| Crystal | Space group | System | Method | Remark | Isotropic principal value of the elastic dipole (positive if it expands the crystal) [eV] |
|---|---|---|---|---|---|
| NiSi2 | Fm-3m | Mg on Ni's site | RPBE | not checked against measurements | 15.9 |